First-principles data

With r²SCAN+rVV10, we obtain for MoCl5 adsorbed on a full inhibitor layer of 3-hexyne (bound by hexyne → C6H9* + ½ H2; 3.4 per nm²), less one molecule per cell, on clean Co(0001) (1.47 nm² of surface per supercell) a shortest distance from the molecule's Cl to the surface's Co of 2.30 Å, a shortest distance from the molecule's Mo to the surface's Co of 2.61 Å, a height of the precursor's Mo above the undisturbed layer's top heavy atom of -1.9 Å and a net Bader charge of the adsorbed molecule of -1.56 e.